First-principles data

harmonic transition-state theory on rev-vdW-DF2 gives the reaction NiCp(NO)* → Ni(NO)* + (Cp)* on Ni/Si-terminated NiSi(111) precovered with 5.2 CH3 per nm² (surface cell area 1.16 nm²) (remark: this method missed its lab check on clean surfaces' barriers; the layer rearranges into a higher form than its reference, and a lower one may exist; a lower path may have been missed; may be too fast, as any rise to the separated fragments isn't counted) a common logarithm of the reaction probability per surface collision from the gas phase at 300 °C, layer blocking not included of -12.8.